First-principles data

Q: What does PBE+D3(BJ) give for HfSTe (P-3m1)?
A: The volume is 25 Å³ per atom.

Q: What does PET-OMat-S (machine-learned potential) give for the titanium molybdenum tungsten sulfide Ti2MoWS8 (Pm) (remark: doubtful: it includes the strain energy of another functional's geometry)?
A: The excess enthalpy over a mechanical mixture of R3m TiMoS4 and R3m TiWS4 is -0.155 meV per atom.

Task: estimate the PET-OMat-S (machine-learned potential) result for the (100) surface plane of scandium aluminum nitride Sc4AlN5 (C2/m) (9.0 Å film).
Answer: surface formation energy 3.0 J/m²

Task: estimate the PBE result for the neutral V_O defect (next to 2 Al, 1 Ga and 1 In) in indium gallium aluminum oxide InGaAl2O6 (Cm) (30-atom cell).
Answer: computed largest E_g near the Fermi energy 2.370 eV and computed E_gap (HOMO-LUMO) 2.370 eV

Q: What does PBE give for the (11-20) surface plane of geikielite (MgO3Ti) (R-3) (5.1 Å film)?
A: The electron affinity (EA) is 3.6 eV.

Task: estimate the HSE06 result for the (110) surface of zircon-type LuVO4 (I41/amd) (7.5 Å film).
Answer: computed electronic band gap 4.2 eV
When bulk LuVO4 (I41/amd) is measured, the band gap is 3.8 eV (single crystal).

Q: What does PET-OMAD-S (machine-learned potential) give for the neutral V_W defect (site 2 of 2) in tungsten nitride WN (P63/mmc) (32-atom cell, W-rich)?
A: The E_form is -1.6 eV.

Task: estimate the PBE result for the (110) surface plane of Co-Au compound CoAu (P4/mmm) (7.8 Å film).
Answer: total magnetic moment per atom 0.9 Bohr magnetons per atom

Q: What does LDA give for the (001) surface plane of rock-salt InP (Fm-3m) (13.8 Å film)?
A: The DOS near E_F (about ±0.2 eV) is 0.601 states/eV per atom.

Q: What does LDA give for the (100) surface plane of SSeSn2 (Pmn21) (6.2 Å film)?
A: The surface formation energy is 0.6 J/m².

Task: estimate the PBE result for the (101) surface plane of rubidium iron arsenide RbFe2As2 (I4/mmm) (3.6 Å film) (remark: doubtful: it includes the strain energy of another functional's geometry).
Answer: surface formation energy 0.8 J/m²

Q: What does SevenNet-l3i5+D3(BJ) (machine-learned potential) give for a sheet of rhombohedral Bi2Se3 (R-3m) (1 layer)?
A: The formation energy per atom is -0.3 eV/atom.

Q: What does PBE give for the (10-10) surface plane of CNTi2 (R-3m) (4.3 Å film)?
A: The DOS near E_F (about ±0.2 eV) is 0.551 states/eV per atom.

Q: What does PBE give for the (010) surface plane of cobalt nickel silicide CoNiSi2 (Pmc21) (17.5 Å film)?
A: The electron work function is 4.2 eV.

Task: estimate the PBEsol result for the Pd_Ag defect in Ag-Al compound AgAl5 (C2/m) (1 in 6).
Answer: DOS near E_F (about ±0.4 eV) 0.343 states/eV per atom

Task: estimate the r²SCAN+rVV10 result for a 2D sheet of S2Se2TaW (Pm) (1 layer) (remark: doubtful).
Answer: electron work function 5.6 eV

Task: estimate the PBE result for the Zr_La defect (15-fold site) in lanthanum silicide LaSi (Cmcm) (25% Zr).
Answer: lattice parameter a 4.296 Å, b-axis lattice constant 13.59 Å, cell parameter along the c axis 6.514 Å, average distance from the dopant site to its 15 nearest neighbors 3.334 Å and per-atom volume change ΔV/V_0 -7.240 %

Q: What does r²SCAN0 give for the neutral V_Ge defect in Ge2N8Si3Sn (C2) (28-atom cell) (remark: doubtful)?
A: The computed largest E_g near the Fermi energy is 2.814 eV.

Q: What does revPBE give for the hafnium titanium tantalum silicide HfTiTa2Si8 (Cm)?
A: The DOS near E_F (about ±0.4 eV) is 0.407 states/eV per atom.

Q: What does HSE06@PBE give for the (101) surface plane of BiLaOSe2 (P4/nmm) (7.9 Å film)?
A: The ionization energy is 4.8 eV.

Q: What does PBE+rVV10L give for a 2D sheet of Pt3Se4Te2 (P3m1) (2 layers) (remark: doubtful)?
A: The DOS near E_F (about ±0.2 eV) is 0.280 states/eV per atom.

Task: estimate the PBEsol result for the (010) surface plane of scandium indium aluminum nitride ScInAlN3 (Imm2) (4.5 Å film).
Answer: computed electronic band gap 1.3 eV

Q: What does r²SCAN give for BaCaHfO6Zr (Pm) (remark: doubtful)?
A: The hole eff. mass (directional harmonic avg.) is 2.117 m_0.

Task: estimate the LDA result for a sheet of ScBiSSeTe.
Answer: lattice parameter a 3.929 Å, b-axis lattice constant 6.937 Å and z_max − z_min of the atomic positions 6.697 Å